Formula  System  Theory  Remark  Result
reaction Ru(tmm)(CO)* → Ru(tmm)* + CO* on Ru(0001)  tmm: trimethylenemethane  r2SCAN+rVV10//rev-vdW-DF2  this method puts whole depositions too far uphill  ΔE<sub>r</sub> (each adsorbed species calculated separately) 0.20 eV
the reaction cyclo[CH2CH2CH2CHCHCH]* → chd* + H* on Mo(321)  chd: 1,3-cyclohexadiene  optB88-vdW//rev-vdW-DF2  not checked against measurements  ΔE<sub>r</sub> (each adsorbed species calculated separately) -0.50 eV
SiI<sub>2</sub>OC(CH<sub>3</sub>)(CHC(CH<sub>3</sub>)(O))(a) → acac(a) + SiI<sub>2</sub>(a) on CoSi (100) with Co/Si termination  acac: acetylacetonate  rev-vdW-DF2  not checked against measurements; an adsorbate has partly split  ΔE<sub>r</sub> (each adsorbed species calculated separately) -0.18 eV
amorphous SiO<sub>2</sub> after drying, with exposed, strained Si and a free OH coverage of 1.4 per nm²  reaction SiH3Cl → SiH3* + Cl*, supercell area of 1.45 nm²  optB88-vdW//r2SCAN+rVV10  not checked against measurements; one patch of a glass that a learned potential made; the slab has a lower form  adsorbed-product state energy with respect to the isolated reactants -2.90 eV
clean Ge(001)-2×1, with its top layer of Si  reaction Ge2H6(g) → GeH3* + GeH3* (dissociative adsorption; the two halves go to facing atoms of two dimer rows) at whichever two nearby dimer atoms give the lowest path (bare Si and bare Si), 2.56 nm² cell  HSE06-D3(BJ)//r2SCAN+rVV10  not checked against measurements; a state with two lone dangling bonds may have a lower, spin-polarized form  reaction energy with the separated reactants as the zero of energy, to the product -2.42 eV
dissociation of adsorbed Ir(acac)3 into adsorbed Ir(acac)2 and adsorbed acac on Ir(111)  acac: acetylacetonate  optB88-vdW//rev-vdW-DF2  this method puts whole depositions too far uphill  ΔE<sub>r</sub> (each adsorbed species calculated separately) -0.99 eV
MoO(OH)Br<sub>2</sub>* dissociation to MoOBr<sub>2</sub>* + OH* on Si-terminated MoSi<sub>2</sub>(112) (tetragonal phase)  -  rev-vdW-DF2  this method puts whole depositions too far uphill; the surface itself rearranges  ΔE<sub>r</sub> (each adsorbed species calculated separately) -0.66 eV
a-Si<sub>3</sub>N<sub>4</sub> surface at coverages of 4.3 nm⁻² for NH<sub>2</sub> and 4.3 nm⁻² for NH  etch step (*N)3Si(NH2) + HCl(g) → (*N)2SiCl(NH2) + *NH (HCl breaking the Si-N back bond), Si site with initial Si-N bond lengths of 1.72, 1.75, 1.77 and 1.77 Å, cleavage of the 1.77 Å bond, 1.16 nm² surface cell  rev-vdW-DF2//r2SCAN+rVV10  not checked against measurements; its edge-sharing tetrahedra may be unusually reactive; one patch of a glass that a learned potential made; one site of one small amorphous model; the surface is metastable, as it has a lower form  product energy minus the sum of the isolated reactant energies -0.37 eV
clean copper (111) surface  reaction iPrOH → C3H7O* + H* (by C-H scission; iPrOH = isopropanol), supercell area of 0.88 nm²  rev-vdW-DF2//r2SCAN+rVV10  not checked against measurements  reaction energy with the products still adsorbed and the surface annealed, referenced to the separated reactants 0.47 eV
InGaZnO<sub>4</sub> (amorphous)  reaction Ga-O + HF → Ga-F + H-O of one molecule with one Ga-O bond, lowest value found among bonds of this type  r2SCAN+rVV10  this method missed its lab check on reaction energies; a learned potential made the glass; the search is unsure in glasses with a metal; the attacked bond doesn't fully break  Δ<sub>r</sub>E relative to the infinitely separated molecule and glass, negative if exoergic -1.50 eV
loss of one Cl atom from adsorbed Al(CH<sub>3</sub>)<sub>2</sub>Cl<sub>2</sub> to the surface, forming Al(CH<sub>3</sub>)<sub>2</sub>Cl* and Cl*, on Al-terminated RuAl(100)  -  RPBE//rev-vdW-DF2  this method puts whole depositions too far uphill  ΔE<sub>r</sub> (each adsorbed species calculated separately) -0.40 eV
dissociation of adsorbed CH<sub>2</sub>CCCHCHCH into adsorbed CH<sub>2</sub>CCCHCHC and H on Rh(211)  -  r2SCAN+rVV10//rev-vdW-DF2  not checked against measurements; the slab's lower magnetic state isn't used  ΔE<sub>r</sub> (each adsorbed species calculated separately) -0.40 eV
reaction Co(EtCp)* → Co* + (EtCp)* on Si-terminated CoSi2(111)  -  RPBE//rev-vdW-DF2  this method puts whole depositions too far uphill  ΔE<sub>r</sub> (each adsorbed species calculated separately) 1.13 eV
the reaction Mo(NH3)F4* → Mo(NH2)(HF)F3* on Mo/N-terminated β-Mo2N(001)  -  RPBE//rev-vdW-DF2  this method puts whole depositions too far uphill  ΔE<sub>r</sub> (each adsorbed species calculated separately) 0.84 eV
decomposition AlCl3F* → AlCl2F* + Cl* over Al-terminated γ-TiAl(110)  -  optB88-vdW//rev-vdW-DF2  this method puts whole depositions too far uphill  ΔE<sub>r</sub> (each adsorbed species calculated separately) -0.19 eV
amorphous TiO2 with 4.1 OH per nm²  reaction O-H* + Hf(NMe2)4 → O-Hf(NMe2)3* + HNMe2 (Hf(NMe2)4 = tetrakis(dimethylamido)hafnium) at a full inhibitor layer of 3-hexyne (bound by hexyne + H* → C6H11*; 2.7 per nm²), less one molecule per cell,, 1.46 nm² cell  HSE06-D3(BJ)//r2SCAN+rVV10  not checked against measurements; one patch of a glass that a learned potential made; the separated products may be too high  net reaction energy with reactants and products at infinite separation -1.87 eV
reaction Ti(CH3CH(CH3)O)2* → Ti(CH3CH(CH3)O)(CH3C(CH3)O)* + H* on Si-terminated C49-TiSi2(021) (axes a < c < b)  -  rev-vdW-DF2  this method puts whole depositions too far uphill; the surface itself rearranges  ΔE<sub>r</sub> (each adsorbed species calculated separately) -0.28 eV
clean Si(001)-(2×1) with one As substituted at the closest like top-layer site that is not bonded to the reaction site  reaction AsH3(g) → AsH2* + H* (dissociative adsorption) at the two atoms of one dimer (bare Si and bare Si), surface supercell of 2.36 nm²  RPBE//r2SCAN+rVV10  not checked against measurements  reaction energy with the separated reactants as the zero of energy, to the product -1.94 eV
the reaction Al(C2H5)(CH3)* → Al(C2H5)* + CH3* on Al-terminated Al3Ti(110)  -  optB88-vdW//rev-vdW-DF2  this method puts whole depositions too far uphill  ΔE<sub>r</sub> (each adsorbed species calculated separately) 0.08 eV
amorphous Ta<sub>2</sub>O<sub>5</sub> with 4.7 OH/nm²  reaction HfCp(OMe)3 → Hf(C5H5)(OMe)2* + OMe* (HfCp(OMe)3 = (cyclopentadienyl)trimethoxohafnium), supercell area of 1.27 nm²  ωB97M-V//r2SCAN+rVV10  not checked against measurements; one patch of a glass that a learned potential made; the slab has a lower form  reaction energy with the products still adsorbed and the surface annealed, referenced to the separated reactants -2.37 eV
reaction Rh(C2H4)(Cp)* → Rh(C2H4)* + (Cp)* on Al/Rh-terminated RhAl(110)  -  optB88-vdW//rev-vdW-DF2  this method puts whole depositions too far uphill  ΔE<sub>r</sub> (each adsorbed species calculated separately) 0.00 eV
Si(100)-(2×1), with one Cl on each dimer atom  etch step (*Si)SiCl3 → *SiCl + SiCl2(g) (SiCl2 leaving; once the site has reacted with 2 HCl), 1.18 nm² cell  rev-vdW-DF2//r2SCAN+rVV10  not checked against measurements; includes the strain of a crowded layer  reaction energy to the adsorbed products, before desorption 0.70 eV
the reaction AlHI2* → AlHI* + I* on Al/Co-terminated CoAl(110)  -  optB88-vdW//rev-vdW-DF2  this method puts whole depositions too far uphill; an adsorbate has partly split  ΔE<sub>r</sub> (each adsorbed species calculated separately) -0.46 eV
surface step IrF6* + AlCl2* → IrF5* + AlCl2F* on the Al/Ir-terminated (110) face of IrAl  -  optB88-vdW//rev-vdW-DF2  this method puts whole depositions too far uphill; the surface itself rearranges  ΔE<sub>r</sub> (each adsorbed species calculated separately) -2.76 eV
otherwise adsorbate-free Ge(001)-2×1 at −1.5% in-plane strain  reaction H* + H* → H2(g) (recombinative desorption) at neighbouring atoms of two dimers in one row (Ge-H and Ge-H), surface supercell of 2.48 nm²  r2SCAN+rVV10  not checked against measurements  energy change of reaction, final state = separated products 0.99 eV; reaction energy to the adsorbed products, before desorption 0.92 eV; desorption energy of the gaseous product 0.07 eV
clean tungsten (110) surface  reaction HfCp(OMe)3 → Hf(C5H5)(OMe)2* + OMe* (HfCp(OMe)3 = (cyclopentadienyl)trimethoxohafnium) at a full inhibitor layer of (dimethylamino)trimethylsilane (bound by SiMe3(NMe2) → SiC5H14N* + ½ H2; 2.0 per nm²), supercell area of 1.48 nm²  rev-vdW-DF2//r2SCAN+rVV10  not checked against measurements; a product has no bond to the surface, and might desorb; the inhibitors move aside, over an unknown barrier  adsorbed-product state energy with respect to the isolated reactants 0.83 eV
CH<sub>3</sub>CH<sub>2</sub>CHC* → CH<sub>3</sub>CHCHC* + H* on the Al-terminated θ-CuAl<sub>2</sub>(001) surface  -  RPBE//rev-vdW-DF2  not checked against measurements  ΔE<sub>r</sub> (each adsorbed species calculated separately) 0.31 eV
amorphous HfO2 with 6.7 OH per nm²  reaction O-H* + MoO2Cl2 → O-MoO2Cl* + HCl at a full inhibitor layer of trimethoxy(propyl)silane (bound by Si(nPr)(OMe)3 + H* → SiC5H13O2* + CH4O; 2.5 per nm²), 1.19 nm² cell  r2SCAN+rVV10  not checked against measurements; one patch of a glass that a learned potential made; other bonds change too  net reaction energy with reactants and products at infinite separation -0.14 eV
reaction Ta((CH3)3CN)(N(CH3)2)2N* → Ta((CH3)3CN)(N(CH3)2)2* + N* on N-terminated ε-TaN(10-11)  -  optB88-vdW//rev-vdW-DF2  this method puts whole depositions too far uphill  ΔE<sub>r</sub> (each adsorbed species calculated separately) -0.27 eV
O-loss step CH<sub>2</sub>C(O)CHC(CH<sub>2</sub>)O* → CH<sub>2</sub>CCHC(CH<sub>2</sub>)O* + O* on the ScSi(010) slab (Sc/Si-terminated, bulk cell edges c < a < b)  -  rev-vdW-DF2  not checked against measurements; the program warned about an electronic state  ΔE<sub>r</sub> (each adsorbed species calculated separately) 0.09 eV
amorphous Al2O3 with 7.2 OH per nm², carrying the product of Mo(C6H6)2 → Mo(C6H6)* + C6H6  reaction Mo(C6H6)* + H2 → Mo(H2)* + C6H6 (with the co-reactant's H-H bond parted), 1.11 nm² cell  HSE06-D3(BJ)//r2SCAN+rVV10  not checked against measurements; its electronic state is in doubt; one patch of a glass that a learned potential made; the adsorbed product is no minimum; the precursor's own reaction is doubtful; the slab has a lower form  adsorbed-product state energy with respect to the isolated reactants 0.14 eV; desorption energy of the gaseous by-product 0.85 eV
dissociation step *CHNH<sub>2</sub> → *NH<sub>2</sub> + *CH on the (100) facet of HfN terminated by both Hf and N  -  r2SCAN+rVV10//rev-vdW-DF2  not checked against measurements; the program warned about an electronic state  ΔE<sub>r</sub> (each adsorbed species calculated separately) -0.73 eV